Computed values

Formula & Space group & Functional & Remark & Enthalpy of mixing ΔH$_{mix}$ from the P42/nmc end members HfO$_{2}$ and SnO$_{2}$ [meV per atom] \\
\hline
HfSnO4 & I41/a & HSE & doubtful: the cell and its end members may not have kept one structure & -25.42 \\